First-principles data

Within optB88-vdW//rev-vdW-DF2, an adlayer of dmap on Si-terminated NiSi2(111) (1.54 nm² cell, dmap: 1-dimethylamino-2-propoxide) (remark: not checked against measurements) is found to have an integral formation energy per adsorbate at 0.7 nm⁻² coverage, vs. CH4(g), H2O(g), NH3(g) and H2(g) of 2.47 eV, an integral formation energy per adsorbate at 1.3 nm⁻² coverage, vs. CH4(g), H2O(g), NH3(g) and H2(g) of 2.44 eV, an integral formation energy per adsorbate at 2.0 nm⁻² coverage, vs. CH4(g), H2O(g), NH3(g) and H2(g) of 2.40 eV, an integral formation energy per adsorbate at 2.6 nm⁻² coverage, vs. CH4(g), H2O(g), NH3(g) and H2(g) of 2.59 eV, an integral formation energy per adsorbate at 3.3 nm⁻² coverage, vs. CH4(g), H2O(g), NH3(g) and H2(g) of 2.71 eV and an integral formation energy per adsorbate at 3.9 nm⁻² coverage, vs. CH4(g), H2O(g), NH3(g) and H2(g) of 3.04 eV.